Simulation summary

Compound  Case  Theory  Remark  Quadrupole coupling C_Q of ¹¹⁵In [MHz]
low-density non-crystalline InGaZnO₄ (mass density 4.75 g/cm³)  In atom (bonded to 5 O; to 6 O without the defect; 2.17 Å from the defect) at an O vacancy (charge +2; the missing O was bonded to 2 In, 1 Ga and 1 Zn; nearest metals Ga at 2.1 Å, In at 2.2 Å, In at 2.7 Å, Zn at 2.9 Å and Ga at 3.1 Å)  LAK on r2SCAN geometries  such values missed their lab check, which had only other elements; a learned potential made the glass; includes a lasting rearrangement of the glass  376